Computed values

Crystal	Symmetry	Case	Functional	Remark	Result
CH group replacing one Se atom in a suspended 1T-SnSe2 monolayer	-	-	hybrid DFT (HSE06)	such values missed their lab check	transition level ε(+1/−1) measured from the VBM 0.83 eV; transition level ε(+1/−1) measured down from the CBM 0.69 eV; ε(+1/-1) vs. vacuum -5.75 eV
cubic Ga7AlAs8	No. 216	Si-for-Ga substitution (Si_Ga), ordered alloy, Wyckoff position 4a, coordinated by 4 As at an average distance of 2.46 Å	r²SCAN with HSE06 band edges + a hydrogenic model with r²SCAN's band mass	spin-orbit coupling matters here, and is left out; this method missed its lab check	transition level ε(+1/0) measured from the VBM 1.48 eV; donor ionization energy (+1/0) 0.01 eV
single Al interstitial in amorphous sp² BN	-	averaged over the lowest-energy site in each cell	HSE06 on r²SCAN geometries	not checked against measurements; the glass is a bond-switching model; charge or spin leaves the guest in some cells; an electronic state is unsure; a charge between them is left out, as it didn't stay on the guest; inside a band	transition level ε(+3/+1) measured from the VBM -0.22 eV
wurtzite gallium mononitride	No. 186	Cd-Zn pair (Cd_Ga–Zn_Ga), overall spin moment 2 μB when the defect charge is 0, 1 μB when it is -1	hybrid DFT (HSE06)	-	acceptor ionization energy (0/−1) 0.36 eV; transition level ε(0/−1) measured down from the CBM 2.85 eV
HfZrO4	Pc	Sc on Hf's site next to a vacancy of O, on the O site with 2 Hf + 1 Zr neighbours at a mean 2.11 Å, net spin 1 μB at charge -2 and 0 μB at charge -3, in a metastable form at charge -2	DD-r²SCAN	the pair isn't bound at some charges	transition level ε(−2/−3) measured from the VBM 5.60 eV; transition level ε(−2/−3) measured down from the CBM 0.73 eV
H-adatom-decorated Ni_W in isolated 1L 2H-WS2	-	-	rev-vdW-DF2	such values missed their lab check	transition level ε(+1/0) measured from the VBM 0.23 eV; donor ionization energy (+1/0) 1.63 eV; ε(+1/0) vs. vacuum -5.70 eV; acceptor ionization energy (0/−1) 1.22 eV; transition level ε(0/−1) measured down from the CBM 0.64 eV; ε(0/-1) vs. vacuum -4.71 eV
rhombohedral LaAlO3	R-3c	Bi on La's site	DD-RSH-CAM	spin-orbit coupling matters here, and is left out; r2SCAN misplaces the host's 4f levels; a less sure level; a charge may not be stable; the host's gap may be too wide	acceptor ionization energy (0/−1) 5.68 eV; transition level ε(0/−1) measured down from the CBM 0.73 eV; transition level ε(−1/−2) measured from the VBM 5.85 eV; transition level ε(−1/−2) measured down from the CBM 0.57 eV
α-quartz silicon(IV) oxide	No. 154	As-vacancy pair (As_Si–V_Si), ground-state structure at each charge state q	DD-r²SCAN	depends on the cell's size; not checked against measurements	transition level ε(+1/0) measured from the VBM 4.32 eV; dε(+1/0)/dP, referenced to the VBM 36 meV/GPa; pressure coefficient of the energy separation from the (+1/0) level up to the CBM 93 meV/GPa
zinc-blende gallium(III) antimonide	No. 216	Au in an interstitial position (Au_i)	r²SCAN+rVV10 with HSE06 band edges	an unsure finite-size correction; a lower state may be missing; spin-orbit coupling matters here, and is left out; less sure for a partly filled d or f shell	transition level ε(+1/0) measured from the VBM 0.80 eV; donor ionization energy (+1/0) 0.08 eV
zinc-blende SiGe	-	Ir-for-Si substitution (Ir_Si), ordered compound, not a random alloy, M_tot(q = 0) = 1 μB, M_tot(q = -1) = 0 μB	DFT (r2SCAN)	the same atoms are lower as another defect; the spin is unsure; this method missed its lab check	acceptor ionization energy (0/−1) 0.71 eV; transition level ε(0/−1) measured down from the CBM 0.06 eV
orthorhombic Sb2Se3	Pnma	Gd on Sb's site, on the 4c site with 6 Se neighbours at a mean 2.95 Å	r²SCAN+rVV10 with HSE06 band edges	the carriers may be the host's own; a charge may not be stable; 4f levels left out	transition level ε(+2/0) measured from the VBM 0.28 eV; transition level ε(+2/0) measured down from the CBM 1.14 eV; transition level ε(0/−2) measured from the VBM 1.30 eV; transition level ε(0/−2) measured down from the CBM 0.11 eV
B4 zinc monoxide	-	Ag-vacancy pair (Ag_Zn–V_Zn), overall spin moment 0 μB when the defect charge is -1, 1 μB when it is -2	DFT (r2SCAN)	this method missed its lab check	transition level ε(−1/−2) measured from the VBM 0.72 eV; transition level ε(−1/−2) measured down from the CBM 0.54 eV